DFT results

Compound	Space group	Method	Result
orthorhombic TaTiN2	Cmc2_1	r²SCAN	formation energy from the elements -1.45 eV per atom
tetragonal NbRuCo2	P4/mmm	PET-OMat-S (machine-learned potential)	elastic stiffness constant C44 150.8 GPa; VRH Poisson's ratio 0.282; isotropic aggregate VP 6.162 km/s; transverse wave speed cT in a polycrystalline solid 3.396 km/s; Debye temperature from elastic wave velocities 478.6 K
cubic Ba3MgO	Pm-3m	vdW-DF	formation energy from the elements -1.22 eV per atom
orthorhombic ScSbO4	Cmmm	PET-OMAD-S (machine-learned potential)	lowest optical-branch frequency at the BZ center (negative for an imaginary mode) 61.38 cm⁻¹; lattice thermal conductivity (κxx + κyy + κzz)/3 at 300 K 28.74 W/m·K; average κL at 300 K (isotopically pure) 28.90 W/m·K